Calculated properties

Compound & Symmetry & Functional & Remark & Result \\
\hline
WReSe2Te2 & P-6m2 & DFT-PBE & - & density of electronic states g(E) within roughly 0.2 eV on either side of the Fermi level 0.465 states/eV per atom; highest spin magnetic moment among all atomic sites 0.003 μB \\
YNbO4 & P-4m2 & DFT-PBEsol & doubtful & electron effective mass m* 0.61 m_e \\
MoSi₂C₃ & P6₃mc & PET-OMat-S (machine-learned potential) & - & ΔHf 0.1 eV per atom \\
ZrSeTe & P6̄m2 & PBE+D3(BJ) & - & K0 35 GPa \\